r2SCAN molecular dynamics gives one impact of a neutral 25 eV Cl atom on fluorinated monoclinic HfO2(-111), with 18.3 F per nm² (incident along the normal, on a line that passes 1.14 Å from F 1.0 Å above the top and 1.30 Å from Hf 0.5 Å below the top, slab at 0 K, depths below the host's highest atom, negative above it) (remark: one trajectory, not a mean) a total kinetic energy of the slab atoms after 35.4 fs of 5.34 eV, a total kinetic energy of the slab atoms after 41.6 fs of 9.07 eV, a total kinetic energy of the slab atoms after 74.3 fs of 9.14 eV, a total kinetic energy of the slab atoms after 106.4 fs of 8.78 eV, a total kinetic energy of the slab atoms after 152.2 fs of 9.03 eV and a total kinetic energy of the slab atoms after 211.3 fs of 11.07 eV. r2SCAN molecular dynamics predicts that one impact of a neutral 25 eV Ne atom on Si(100)-(2×1), with one Cl on each dimer atom (incident along the normal, aimed at a point 0.1 Å from the highest Si atom, on a line that passes 0.75 Å from Cl 1.9 Å above the top and 0.10 Å from Si at the top, slab at 0 K, depths below the host's highest atom, negative above it) (remark: one trajectory, not a mean) has a total kinetic energy of the slab atoms after 27.2 fs of 12.59 eV, a total kinetic energy of the slab atoms after 36.2 fs of 14.54 eV, a total kinetic energy of the slab atoms after 65 fs of 13.27 eV, a total kinetic energy of the slab atoms after 94.9 fs of 11.04 eV, a total kinetic energy of the slab atoms after 118.9 fs of 7.93 eV and a total kinetic energy of the slab atoms after 160.9 fs of 7.60 eV.